According to PBE0@PBE, a sheet of W2S3Se has a calculated bandgap energy of 2.93 eV.